Computed values

[HSE06] Pt2ScY (space group Fm-3m, cubic): calculated band gap = 0.00 eV
[r2SCAN+SOC] Ta3Pd (space group Cmmm): density of states within about 0.2 eV of the Fermi level = 0.951 states/eV per atom, mean Fermi velocity = 3.980 10⁵ m/s
[HSE06] IrNb3 (space group Pm-3n, cubic), Au substituting for Nb, 1 out of 24: density of states within about 0.4 eV of the Fermi level = 0.494 states/eV per atom
[r2SCAN+rVV10] NiTi (100) surface (space group Pnma, orthorhombic), film 10.2 angstroms in thickness: work function = 3.30 eV